First-principles data

| Crystal | Symmetry | Case | Functional | Remark | Defect formation energy [eV] |
|---|---|---|---|---|---|
| MgZn₃SSe₃ | P3m1 | neutral V(Zn) defect (next to 4 Se), 32-atom host supercell, chemical potentials taken from the elemental phases | DFT (r2SCAN) | doubtful | 3.88 |
| B1 ZnO | - | neutral V(O) defect, in the zinc-rich limit, using a cell of 32 atoms | DFT (r2SCAN) | - | 1.61 |
| NaTi₂Cl₆ | P3̄1m | neutral Na(Ti) defect, 27-atom host supercell, chemical potentials taken from the elemental phases | MACE-MPA-0 (machine-learned potential) | - | -0.89 |
| Rb₂NaMnH₆ | P3̄m1 | neutral V(Rb) defect, 60-atom host supercell, chemical potentials taken from the elemental phases | DFT (PBEsol) | - | 1.14 |
| InGa₅AlAs₇ | R3m | neutral Fᵢ defect, 42-atom host supercell, chemical potentials taken from the elemental phases | r2SCAN+D3(BJ)-ATM | - | -2.83 |
| SnSi₇C₂Ge₆ | Imm2 | neutral Sn(Si) defect (next to 4 Ge), 32-atom host supercell, chemical potentials taken from the elemental phases | BEEF-vdW | doubtful: it includes the strain energy of another functional's geometry | 1.51 |
| YAlGe | I4/mmm | neutral Ge(Al) defect, 30-atom host supercell, chemical potentials taken from the elemental phases | DFT (PBEsol) | - | 0.39 |
| CaY2SnN | P4/mmm | neutral Sn interstitial, 30-atom cell, from the pure elements | hybrid DFT (HSE06) | doubtful: it includes the strain energy of another functional's geometry | 1.91 |